Calculated properties

## KRbMg2As2 (No. 99)
r2SCAN+D3(BJ) results
calculated VBM–CBM gap: 1.7 eV

## TiF2Cl2 (No. 13), at 4.5 GPa
optB86b-vdW results
calculated VBM–CBM gap: 2.5 eV

## WMoRuPt (No. 40)
HSEsol+SOC results
calculated VBM–CBM gap: 0.0 eV

## Al2PAs (No. 26), at 4 GPa
DD-RSH-CAM results
calculated VBM–CBM gap: 2.4 eV

## KLiZnTe2 (No. 156)
r2SCAN results
calculated VBM–CBM gap: 1.3 eV

## NbNiPt (No. 15)
HSE06 results
calculated VBM–CBM gap: 0.0 eV

## Pb2CdSn2S5 (No. 166)
optB86b-vdW results
calculated VBM–CBM gap: 0.3 eV

## Ti3Mo2Ni (No. 123), at the lattice parameters of Ti3Mo2Al
r2SCAN results
calculated VBM–CBM gap: 0.0 eV